OH-terminated amorphous SiO2 (4.1 OH nm⁻²), bis(ethylcyclopentadienyl)ruthenium adsorbed on a full inhibitor layer of methanesulfonic acid (bound by MeSO3H + OH* → CH3SO3* + H2O; 3.4 per nm²), 1.45 nm² supercell; HSE06-D3(BJ)//r²SCAN+rVV10 (remark: not checked against measurements; one patch of a glass that a learned potential made; the slab has a lower form); molecular E_ads, negative for exothermic adsorption -0.84 eV